Computed values

chalcopyrite ZnGeP2 (I-42d)
functional: r²SCAN + SOC
intrinsic electron or hole concentration at 900 K: 1.6e+16 cm^-3

MgCd2O3 (P-3m1)
functional: r²SCAN + SOC
remark: The undoped crystal's own electrons and holes change the coefficient by 10 μV/K or more up to 10¹⁸ per cm³ at 900 K, and the second set's often at heavier doping and lower temperature too. Those values hang on the gap, and on giving electrons and holes the same relaxation time. r2SCAN usually makes a gap too narrow. HSE06 gives these bands a gap of 2.08 eV
intrinsic electron or hole concentration at 900 K: 7.4e+16 cm^-3

SrIn2P2 (P6_3/mmc)
functional: HSE06 + SOC
intrinsic electron or hole concentration at 600 K: 3.3e+14 cm^-3
intrinsic electron or hole concentration at 900 K: 2.8e+16 cm^-3

Cu2InAlSe2S2 (P1)
functional: HSE06 + SOC
intrinsic electron or hole concentration at 900 K: 9.8e+14 cm^-3

TlLuS2 (R-3m)
functional: r²SCAN + SOC
intrinsic electron or hole concentration at 900 K: 3e+16 cm^-3

Ag4(SO4)Te (P2_13)
functional: r²SCAN + SOC
remark: The undoped crystal's own electrons and holes change the coefficient by 10 μV/K or more up to 10¹⁸ per cm³ at 900 K, and the second set's often at heavier doping and lower temperature too. Those values hang on the gap, and on giving electrons and holes the same relaxation time. r2SCAN usually makes a gap too narrow. HSE06 gives these bands a gap of 1.73 eV; The holes are so heavy that they may hop rather than move in bands, which the calculation assumes
intrinsic electron or hole concentration at 900 K: 1.1e+17 cm^-3

La3SbS6 (Cmc21)
functional: r²SCAN + SOC
intrinsic electron or hole concentration at 900 K: 3.6e+16 cm^-3

MgHg4Se5 (I-4m2)
functional: r²SCAN + SOC
remark: The undoped crystal's own electrons and holes change the coefficient by 10 μV/K or more up to 10¹⁹ per cm³ at 300 K, up to 10²⁰ at 600 K and up to 10²⁰ at 900 K, and the second set's often at heavier doping and lower temperature too. Those values, of which some even have their sign reversed, hang on the gap, and on giving electrons and holes the same relaxation time. r2SCAN can close a real gap. HSE06 gives these bands a gap of 0.32 eV
intrinsic electron or hole concentration at 300 K: 9.2e+17 cm^-3
intrinsic electron or hole concentration at 600 K: 4e+18 cm^-3
intrinsic electron or hole concentration at 900 K: 1e+19 cm^-3

ZrP2Se6 (R3)
functional: r²SCAN + SOC
intrinsic electron or hole concentration at 900 K: 1.7e+16 cm^-3

Ca5P3F (P6_3/mcm)
functional: r²SCAN + SOC
intrinsic electron or hole concentration at 600 K: 3.9e+15 cm^-3
intrinsic electron or hole concentration at 900 K: 1.9e+17 cm^-3

K2Cd2O3 (P2_1/c)
functional: r²SCAN + SOC
remark: The undoped crystal's own electrons and holes change the coefficient by 10 μV/K or more up to 10¹⁸ per cm³ at 900 K, and the second set's often at heavier doping and lower temperature too. Those values hang on the gap, and on giving electrons and holes the same relaxation time. r2SCAN usually makes a gap too narrow. HSE06 gives these bands a gap of 1.93 eV
intrinsic electron or hole concentration at 600 K: 1.8e+15 cm^-3
intrinsic electron or hole concentration at 900 K: 1.4e+17 cm^-3

ThSe2 (Pnma)
functional: r²SCAN + SOC
remark: The undoped crystal's own electrons and holes change the coefficient by 10 μV/K or more up to 10¹⁸ per cm³ at 900 K, and the second set's often at heavier doping and lower temperature too. Those values hang on the gap, and on giving electrons and holes the same relaxation time. r2SCAN usually makes a gap too narrow. HSE06 gives these bands a gap of 1.03 eV
intrinsic electron or hole concentration at 600 K: 2.1e+16 cm^-3
intrinsic electron or hole concentration at 900 K: 5.8e+17 cm^-3

InAsSe3 (Cmc21)
functional: r²SCAN + SOC
remark: The undoped crystal's own electrons and holes change the coefficient by 10 μV/K or more up to 10¹⁸ per cm³ at 900 K, and the second set's often at heavier doping and lower temperature too. Those values hang on the gap, and on giving electrons and holes the same relaxation time. r2SCAN usually makes a gap too narrow. HSE06 gives these bands a gap of 1.12 eV
intrinsic electron or hole concentration at 600 K: 8.4e+15 cm^-3
intrinsic electron or hole concentration at 900 K: 3.9e+17 cm^-3

Mg2Si2As3P (C2)
functional: HSE06 + SOC
intrinsic electron or hole concentration at 900 K: 5.1e+14 cm^-3

Ru3Al2Si3 (P-1)
functional: r²SCAN + SOC
remark: The undoped crystal's own electrons and holes change the coefficient by 10 μV/K or more up to 10¹⁸ per cm³ at 300 K, up to 10¹⁹ at 600 K and up to 10²⁰ at 900 K, and the second set's often at heavier doping and lower temperature too. Those values hang on the gap, and on giving electrons and holes the same relaxation time. HSE06 gives these bands a gap of 0.60 eV
intrinsic electron or hole concentration at 300 K: 2.2e+17 cm^-3
intrinsic electron or hole concentration at 600 K: 6.6e+18 cm^-3
intrinsic electron or hole concentration at 900 K: 3.5e+19 cm^-3

MgNi2H3 (Cmce)
functional: r²SCAN + SOC
remark: The undoped crystal's own electrons and holes change the coefficient by 10 μV/K or more up to 10²⁰ per cm³ at 300 K, up to 10²¹ at 600 K and up to 10²¹ at 900 K, and the second set's often at heavier doping and lower temperature too. Those values hang on the overlap, and on giving electrons and holes the same relaxation time. r2SCAN can close a real gap
intrinsic electron or hole concentration at 300 K: 4.5e+21 cm^-3
intrinsic electron or hole concentration at 600 K: 4.5e+21 cm^-3
intrinsic electron or hole concentration at 900 K: 4.6e+21 cm^-3